Simulation summary

At the r²SCAN level, a Ga atom (with a share of the trapped electrons; neighbours O at 1.87, 1.89 and 1.96 Å; nearest metal In at 2.63 Å; 1.69 Å from the defect) at an O vacancy (charge 0; the missing O was bonded to 2 In and 1 Ga; nearest metals Ga at 1.7 Å, In at 1.9 Å, In at 2.7 Å, In at 3.5 Å and In at 3.6 Å) in non-crystalline InGaZnO4 (remark: a learned potential made the glass) shows an excess s-electron population in the atomic sphere over that of the same atom in the absence of the defect of 0.09. At the r2SCAN+rVV10 level, the reaction [C4H10O3P]* + Ru(dmbd)(CO)3 → [C4H10O3P]Ru(dmbd)(CO)2* + CO (Ru(dmbd)(CO)3 = tricarbonyl(2,3-dimethylbutadiene)ruthenium) at a full inhibitor layer of butylphosphonic acid (bound by BuPO3H2 + OH* → PC4H10O3* + H2O; 3.4 per nm²) on a-SiO2 (4.1 OH/nm²) (supercell area of 1.45 nm²) (remark: an unconfirmed saddle; one patch of a glass that a learned potential made; the slab has a lower form) shows a Bader charge of the reacting O atom at the transition state of -1.52 e, a Bader charge of the reacting Ru atom at the transition state of 0.89 e and a Bader charge of the reacting C atom at the transition state of 1.10 e.